Simulation summary

PBEsol on r²SCAN+rVV10 geometries run on perovskite-phase SrTiO3, (001) film clamped to the lattice of SrNbO3, space group Ima2, pseudocubic axes a ≤ b (remark: not checked against measurements) finished: mean Born effective charge of Sr along a = 2.60 e, mean Born effective charge of Sr along b = 2.60 e, mean Born effective charge of Sr along c = 2.49 e, mean Born effective charge of Ti along a = 5.74 e, mean Born effective charge of Ti along b = 5.74 e, mean Born effective charge of Ti along c = 6.93 e
rev-vdW-DF2//r²SCAN+rVV10 run on imidazole adsorbed on β-Si3N4(0001) with 6.0 F and 6.0 NH per nm², undissociated, 0.67 molecules/nm² (remark: not checked against measurements) finished: adsorption energy (negative if bound) = -0.51 eV